Calculated properties

## LiNi2P2 (I4/mmm, no. 139)
DFT-PBE results
mass per unit volume: 4.72 g/cm3
signed distance to the hull of all other phases (positive above): -12 meV/atom
cohesive energy of the solid: 4.24 eV atom⁻¹
DOS at the Fermi level: 0.51 per eV per atom

## K2CaSc2S5 (P21/m, no. 11)
r²SCAN+rVV10 results
mass per unit volume: 2.67 g/cm3
cohesive energy of the solid: 4.90 eV atom⁻¹